Calculated properties

| compound | space group | theory | result |
|---|---|---|---|
| Ca₃CoO₆ | C2, monoclinic | r2SCAN+U | effective mass of holes in the b direction 9.4 mₑ; hole eff. mass (9° from bc-plane normal) 9.6 mₑ; hole band mass in a direction inclined at 9° to [001] 33 mₑ |
| BaCu₄As₃ | P4/mmm, tetragonal | r2SCAN | mean atoms-in-molecules (AIM) charge on Ba 1.34 e; mean atoms-in-molecules (AIM) charge on Cu 0.22 e; mean atoms-in-molecules (AIM) charge on As -0.74 e |
| CuNiP₂O₇ | P1̄, triclinic | r2SCAN+U | convex hull distance ΔE_hull 0.0 meV per atom; density ρ 4.20 g cm⁻³ |
| PtIn4 | P4/mmm | r2SCAN | real part of the relative permittivity at 633 nm -8.7; imaginary part of the dielectric function at 633 nm 18 |